When a neutral vacancy on the Mg sublattice in AlLa₆Mg (space group P4/mmm, tetragonal) (32-atom cell) is calculated with r2SCAN, the electronic DOS in a window of about ±0.4 eV centered on the Fermi energy is 1.314 states/eV per atom.